First-principles data

CuAu-ordered AsGa2P; GW (G₀W₀@PBE); theoretical minimum direct energy gap: 1.301 eV; vs measured: GaP0.5As0.5 (alloy, F-43m): smallest direct gap = 2.04 eV (polycrystal, 1e+17 carriers per cm³, 300 K, electroreflectance)
NaAgPdH4 (P4/nmm); SevenNet-l3i5 (machine-learned potential); formation energy per atom: 0.02 eV/atom